With r2SCAN, we obtain for H substituting for C (next to 5 Ti and 1 Zr) in TiZrCN (P4mm) (1 in 8) an energy of substitution of 1.0 eV.

Calculations on ordered Ba₀.₅Ca₀.₅F (R-3m) with SevenNet-l3i5+D3(BJ) (machine-learned potential) yield a formation energy from the elements of -2.9 eV/atom.

Calculations on Ge2 Ru1 Zr2 (P4/mbm) with PBEsol yield a formation energy from the elements of -0.8 eV/atom.

With PBEsol, we obtain for the point defect Va_Au× (next to 1 Au, 4 Ca, 3 In and 3 Pd) in Au3 Ca2 In2 Pd1 (P3m1) (32 atoms per supercell, pure elements as reference) a ΔEf of 1.3 eV.

With SevenNet-0 (machine-learned potential), we obtain for Sr substituting for Ca in CaRuPd2Ga4 (R-3m) (1 in 4) an energy of substitution of 0.1 eV.

Calculations on the point defect Zr_V (site 1 of 3) in pentavanadium octasulfide (C2/m) (1/10 substitution) with r²SCAN+D3(BJ) (remark: doubtful: it includes the strain energy of another functional's geometry) yield an energy of substitution of -1.9 eV.

With PBEsol, we obtain for the point defect Oᵢ× in Ba2 Mg1 O6 Sb1 (Fm-3m) (calculated in a cell of 30 atoms) a density of states N(E) averaged over approximately EF ± 0.4 eV of 0.558 states/eV per atom.

With r2SCAN, we obtain for Si2 Ta1 W1 Zr2 (Pmn2₁) a density of states N(E) averaged over approximately EF ± 0.4 eV of 0.273 states/eV per atom.

With TM, we obtain for F4 Fe1 Mn3 Se4 (P3m1) a magnetic moment of 1.2 μB/atom.

Calculations on Ni substituting for Ge in Mn2Ge (P63/mmc) (1 in 12) with r²SCAN+rVV10 yield a density of states N(E) averaged over approximately EF ± 0.4 eV of 0.592 states/eV per atom, a spin polarisation of the electronic states near the Fermi level of -29.82 %, a total spin magnetic moment of the cell of 80.75 μ_B and a maximum site-projected spin moment of 3.609 μ_B.

With HSE06+D3(BJ), we obtain for the point defect Va_Se× (site 7 of 9) in S1 Se9 Sn3 Ti2 (P1) (calculated in a cell of 30 atoms) a density of states N(E) averaged over approximately EF ± 0.4 eV of 0.129 states/eV per atom.

Calculations on Bi3 La4 Te1 (I4/mmm) with MACE-MPA-0 (machine-learned potential) yield a VRH shear modulus G of 27.84 GPa, a Hill Young's modulus EH of 70.21 GPa, a second-order elastic constant C11 of 117.3 GPa, a second-order elastic constant C12 of 15.03 GPa, a second-order elastic constant C13 of 14.83 GPa and a second-order elastic constant C33 of 116.8 GPa.